compound	symmetry	functional	mean distance from the V site to its 5 nearest neighbours [Å]
monoclinic Pt2S6SeTeV2	Cm	PBEsol	2.369
monoclinic O5VW	C2/c	r²SCAN	2.054